{"compound": "monolayer NbOCl2 in the NbOI2 structure", "system": "at -1% biaxial strain, relaxed from a polar start", "method": "r2SCAN", "remark": "not checked against measurements", "2D stress along the metal-oxygen chain axis (positive if tensile) [N/m]": -1.26, "2D stress along the halogen-bridged axis (positive if tensile) [N/m]": -0.81}